Within r²SCAN, YMgGa₃ (No. 119) is found to have a main component V_zz of the EFG tensor at Y of 4.30 ×10²¹ V/m², an EFG asymmetry parameter η at the Y site of 0.00, a main component V_zz of the EFG tensor at Mg of -1.09 ×10²¹ V/m², an EFG asymmetry parameter η at the Mg site of 0.00, an absolute value of eQV_zz/h at the magnesium nucleus of 5.24 MHz and a maximum magnesium nuclear quadrupole resonance (NQR) frequency of 1.57 MHz.
Within r²SCAN, NiPd₁₂Au₆ (No. 148) is found to have a Fermi-level DOS projected onto Ni 3d orbitals (per eV per Ni atom) of 0.54, a Fermi-level DOS projected onto Pd 4d orbitals (per eV per Pd atom) of 0.91 and a Fermi-level DOS projected onto Au 5d orbitals (per eV per Au atom) of 0.18.
Within r²SCAN, MgInGa₂ (No. 59) is found to have an absolute value of eQV_zz/h at the indium nucleus of 24.6 MHz and a maximum indium nuclear quadrupole resonance (NQR) frequency of 3.86 MHz.
Within r2SCAN+U+rVV10 shifted to the HSE06 gap, FeHCl₄ (No. 11) is found to have a threshold energy for direct absorption of 1 per micrometer of 3.33 eV, a calculated optical absorption onset relative to E_g of 0.06 eV, a threshold energy for direct absorption of 10 per micrometer of 3.56 eV, a direct-transition absorption coefficient α(589 nm) of 0.00 per μm and a theoretical maximum power conversion efficiency of a 0.5 μm thick solar cell from direct absorption of 2.1 %.
Ni₃Sn₄ (No. 12) was studied in r²SCAN, where its C46 equals 9.9 GPa.
Within r²SCAN, La2RuCu (Amm2) is found to have a calculated energy gap of 0.0 eV.
Bi₃InTa₄O₁₆ (No. 1) was studied in r²SCAN, where its Bader partial charge averaged over Bi sites equals 2.05 e, its Bader partial charge averaged over In sites equals 2.02 e, its Bader partial charge averaged over Ta sites equals 3.03 e and its Bader partial charge averaged over O sites equals -1.27 e.
ordered In₀.₄Ga₀.₆ (No. 166) was studied in r²SCAN, where its Bader partial charge averaged over In sites equals 0.14 e and its Bader partial charge averaged over Ga sites equals -0.09 e.
Within r²SCAN, Pd₁₂Ag₅Au (No. 12) is found to have a DOS at the Fermi level (SOC included) of 0.99 per eV per atom.
Within r2SCAN+rVV10, La8AsP3S4 (R-3m) is found to have an occupied As 4p band center relative to the Fermi level of -2.50 eV, an occupation n_3p per P atom of 3.8, an occupied P 3p band center relative to the Fermi level of -2.57 eV, an occupation n_3p per S atom of 4.6 and an occupied S 3p band center relative to the Fermi level of -4.41 eV.
Sr₃(BH₄)₃(BO₃) (No. 36) was studied in r²SCAN, where its r2SCAN band gap without spin-orbit coupling equals 4.93 eV.
Within r²SCAN, Sc₂VIr₅B₂ (No. 127) is found to have a bulk resistivity times mean free path along the axis where the product is largest of 346 ×10⁻¹⁶ Ω m².